Calculated properties

Calculations on Ca/W co-doped tetragonal ZrO$_{2}$ (P42/nmc) with 6.25% Ca and 6.25% W on the cation sites (stress-free, one quasi-random Zr28Ca2W2O64 cell) with r²SCAN+rVV10 yield a mean bond length at W sites of 1.868 Å.